Calculated properties

Compound & Symmetry & Method & Result \\
\hline
Sc2Mg5Zr & I4/mmm & DFT (r2SCAN) & magnetic moment 0.12 μB per atom \\
Ba$_2$Rh$_2$Sn & C2/c, #15 & DFT (r2SCAN) & calculated band-gap energy 0.00 eV \\